First-principles data

Ag1 F8 Ga1 Ni2 (Cmmm) was studied in r2SCAN+U (remark: without LO-TO splitting), where its maximum zone-center phonon frequency (no LO-TO splitting) equals 563 1/cm.

Ba2 Cr1 O6 Ta1 (Fm-3m) (at 300 kelvin) was studied in r2SCAN+U, where its median mean free path of heat carriers equals 61 nm, its median vg (heat carriers) equals 3.1 km/s and its median τ of heat-carrying phonons equals 19 ps.